{"formula": "CaCuGa", "sg": "C2/m", "xc": "r2SCAN", "enthalpy of formation [eV atom⁻¹]": -0.4}
{"formula": "In3VO6", "sg": "R-3", "xc": "r2SCAN+U", "remark": "the magnetic order is undecided", "magnetization M [μB/atom]": 0.2}
{"formula": "LiRh2Si2", "sg": "P4/mbm", "case": "(211) surface", "xc": "PBEsol", "specific surface energy [J m⁻²]": 1.5}
{"formula": "Pt31HfS32", "sg": "Imm2", "xc": "r2SCAN", "magnetization M [μB/atom]": 0.0}
{"formula": "Ba4CaCuSi8B4O28", "sg": "Fmm2", "xc": "PBE0", "calculated smallest direct gap [eV]": 5.23, "density ρ [g/cm^3]": 3.74, "E_hull (compound itself excluded from the hull) [meV/atom]": 3}
{"formula": "δ-strontium metasilicate", "case": "B interstitial", "xc": "r2SCAN", "relaxation volume of one B interstitial [Å^3]": 3.5, "total magnetic moment of the cell with one extra B atom relative to the pristine cell [Bohr magnetons]": 1}
{"formula": "CaIrO3-type magnesium metagermanate", "case": "Ga atom occupying a Ge lattice site", "xc": "the study of a defect (r2SCAN, against HSE06's band edges, with one trapped carrier's self-interaction removed)", "E_form (mid-gap Fermi level, growth conditions favoring the defect) [eV]": 0.42, "defect formation energy E_f (most stable site, EF at mid-gap, growth conditions favoring the defect) [eV]": 0.42}
{"formula": "Y3AlC3", "sg": "Pmma", "xc": "r2SCAN+D4", "elongation of the Wulff shape": 1.22, "flatness of the minimum-surface-energy crystal shape": 1.18, "dominant facet family's share of the equilibrium crystal shape (ECS) area [%]": 33, "weighted surface energy γ̄ (Wulff shape) [J m⁻²]": 1.36, "E_form (5 nm NP) [eV atom⁻¹]": -0.321, "sphericity Ψ of the equilibrium particle shape": 0.90}
{"formula": "Sr2Ag2ZrS5", "sg": "C2/m", "xc": "r2SCAN", "calculated electronic band gap [eV]": 0.6}
{"formula": "SrAg4Ga2", "sg": "I4/mmm", "xc": "r2SCAN+rVV10", "shear elastic modulus [GPa]": 22, "Young's modulus E [GPa]": 61}
{"formula": "ZrCoP(013) surface", "sg": "Pnma", "case": "NM calculation", "xc": "PBEsol", "work function Φ [eV]": 3.9}
{"formula": "ScPd2", "sg": "Fddd", "xc": "r2SCAN", "enthalpy of formation [eV atom⁻¹]": -0.9}
{"formula": "La2RhGe3", "sg": "P6/mmm", "xc": "r2SCAN", "density ρ [g/cm^3]": 7.24, "E_hull (compound itself excluded from the hull) [meV/atom]": -35, "cohesion energy [eV atom⁻¹]": 5.13, "Fermi-level density of states [per eV per atom]": 0.49}
{"formula": "ordered Mg0.5Cd0.5SnAs2", "sg": "I-4", "case": "temperature: 300, carriers: holes, doping: 19", "xc": "AMSET in r2SCAN with spin-orbit coupling", "μh (AMSET, 300 K) [cm² V⁻¹ s⁻¹]": 163, "Seebeck coefficient calculated with AMSET at 300 K and a hole concentration of 10¹⁹ cm⁻³ [μV/K]": 276, "maximum p-type power factor at 300 K from AMSET [μW/(cm K²)]": 24.7}
{"formula": "Ba2Bi2O5", "sg": "P21/m", "xc": "HSE06", "calculated electronic band gap [eV]": 3.3}
{"formula": "BaZnOTe(10-10) surface", "sg": "P63mc", "xc": "r2SCAN+rVV10", "specific surface energy [J m⁻²]": 0.5}